Crystal  Space group  System  Theory  Remark  Electron affinity [eV]  measured
InGa5As6  Cm  (010) surface, 18.6 Å film  PBE  -  4.3  -
trigonal Cd<sub>2</sub>Hg<sub>2</sub>S<sub>3</sub>Se(11-20) surface  P3m1, No. 156  10.7 Å film  HSE06  -  4.1  -
alpha-quartz SiO<sub>2</sub>(0001) surface  P3<sub>1</sub>21, No. 152  11.0 Å film  PBE  -  4.7  SiO2 (amorphous): electron affinity = 0.9 eV (298 K)
Mo2TeS3  Cm  sheet, 1 layer  PBE0@PBE  doubtful  2.9  -
orthorhombic Ta<sub>2</sub>O<sub>5</sub>(010) surface  Pmmn, No. 59  6.5 Å film  LDA  -  4.1  Ta2O5 (phase not stated): electron affinity = 3.3 eV
MgMnZn<sub>2</sub>Cl<sub>8</sub>  -  two-dimensional crystal  PBEsol  -  4.1  -
trigonal ordered Cd<sub>0.5</sub>Zn<sub>0.5</sub>Se(11-20) surface  P3m1, No. 156  8.3 Å film  HSE06@PBE  -  3.8  -
GeSb<sub>2</sub>Te<sub>4</sub>  -  two-dimensional crystal  optB86b-vdW  doubtful  4.3  -
Sb2S3  Pnma  sheet, 2 layers  PBE0@PBE  -  3.6  -
monoclinic Sr<sub>4</sub>CuCoN<sub>4</sub>(100) surface  C2/m, No. 12  18.6 Å film  r²SCAN  -  1.7  -
AlBAs2  R3m  (11-20) surface, 7.4 Å film  revPBE+D3(BJ)  -  4.3  -
In3GaSeS3  -  sheet  HSE06  doubtful  4.0  -
rhombohedral MgSnN<sub>2</sub>(11-20) surface  R3m, No. 160  3.4 Å film  r²SCAN+rVV10  -  4.1  -
GeBiSbTe4  R3m  2D sheet, 1L nanosheet  PBE  doubtful  4.9  -
HfZrPtS<sub>6</sub>  -  neutral hafnium-on-platinum antisite defect in a sheet, 36-atom cell  HSE06@PBE  -  4.8  -
As<sub>2</sub>S<sub>3</sub>  -  two-dimensional crystal  PBEsol  -  3.8  -
HfTe2  Fd-3m  (001) surface, 5.6 Å film  r²SCAN  -  4.5  -
zinc-blende InN(110) surface  -  14.1 Å film  PBEsol  -  4.9  InN (P63mc): electron affinity = 5.8 eV (approximate)
B1 AgCl(001) surface  -  16.8 Å film  LDA  -  5.3  AgCl (Fm-3m): electron affinity = 3 eV
ZrS<sub>3</sub>  -  two-dimensional crystal  r²SCAN+rVV10  -  4.8  -
zinc-blende Si<sub>0.5</sub>Ge<sub>0.5</sub>(110) surface  -  7.8 Å film, hydrogen-capped  optB88-vdW  -  3.4  -
LiF(110) surface  -  4.3 Å film  HSE06@PBE  -  1.0  LiF (Fm-3m): electron affinity = 1 eV (nanostructure, 15 nm nanocrystalline film on Si(001), not epitaxial, (e)
hexagonal Rb<sub>3</sub>Sb(0001) surface  P6<sub>3</sub>/mmc, No. 194  22.3 Å film  PW91  -  0.8  Rb3Sb (cubic): electron affinity = 1.2 eV (p-type photocathode)
GaAl2P3  Imm2  (010) surface, 5.8 Å film  PBE+D3(BJ)  -  5.0  -